Computed values

| Crystal | Space group | Functional | Volume per atom [Å³ per atom] |
|---|---|---|---|
| TaO₂(NO₃) | #14 | r²SCAN+rVV10 | 11.4 |
| Ti2CoPd5 | I4/mmm | DFT (r2SCAN) | 14.3 |